First-principles data

GGA-PBEsol predicts that IrMo$_{2}$Si$_{3}$ (space group P4/mmm) ((110) in-plane biaxial strain of +1%) has a DOS near E$_{F}$ (about ±0.2 eV) of 0.625 states/eV per atom, a strain energy of 2.818 meV/atom and a mean in-plane normal stress in the tension-positive convention of 3.272 GPa.
r²SCAN+D4 gives BiBr$_{6}$CsSr (space group P312) ((11$\bar{2}$0) in-plane biaxial strain of +0.8%) a calculated E$_{g}$^dir of 4.068 eV.